Computed values

[r2SCAN+D3(BJ)+SOC] HfS₂ (space group R3̄m): calculated smallest direct gap = 2.262 eV
[PBEsol] D019 SnNi₃, -1.2% uniaxial strain along [1-100]: density of states within about 0.2 eV of the Fermi level = 0.585 states/eV per atom, energy relative to the unstrained cell = 1.306 meV/atom, uniaxial stress, positive in tension = -2.810 GPa
[PBEsol] Rb2CdGeSe4 (space group I-42m): elastic Debye temperature = 162.9 K
[GFN1-xTB (tight binding)] ordered AlP₀.₂₅As₀.₇₅ (space group Pm): bulk modulus = 68 GPa
[PBEsol] BiSbGeO5 (space group Cm), +2.4% uniaxial strain along [001]: lowest optical phonon at the zone centre (negative if imaginary) = 37.15 cm⁻¹, mean electronic relative permittivity = 5.280, long-wavelength refractive index (mean over directions) = 2.298
[SevenNet-l3i5 (machine-learned potential)] CoFe₇ (space group R3̄m) (remark: without LO-TO splitting): highest zone-center phonon = 244 cm⁻¹
[LDA] rock-salt MgSe (space group Fm3̄m), +1.2% uniaxial strain along [001]: calculated smallest direct gap = 2.506 eV; vs measured: unstrained MgSe (zinc blende, F-43m): band gap = 4.05 eV (300 K)
[SCAN+rVV10] B19 PtTi (space group Pmma), +2% biaxial strain in the (001) plane: density of states within about 0.2 eV of the Fermi level = 0.827 states/eV per atom, mean Fermi velocity = 3.549 10⁵ m/s, energy relative to the unstrained cell = 15.55 meV/atom, mean in-plane stress, positive in tension = 7.847 GPa